bare Si(100) slab with p(2×2) dimer buckling, surface Si atom (bonded to 3 Si, and to C of the adsorbate; 0.3 Å below the adsorbate-free surface's top heavy atom; one of 2 alike) beside intact adsorbed benzotriazole, adsorbate coverage of 0.85 per nm²; PBEsol ΔSCF on r2SCAN+rVV10 geometries (remark: its lab check passed, but had no case like this); Si 2p3/2 BE (vs. E$_{vac}$ of the adsorbate-free surface, one-point calibration to experiment): 104.52 eV; silicon 2p3/2 core-electron binding energy shift (ΔCEBE) from the same level in the substrate: 0.18 eV
gas-phase dissociative ionization e⁻ + InH3(SMe2) → InH2(SMe2) + H⁺ + 2 e⁻; ωB97M-V//ωB97X-D3(BJ) (remark: not checked against measurements); thermodynamic threshold energy at 0 K: 16.60 eV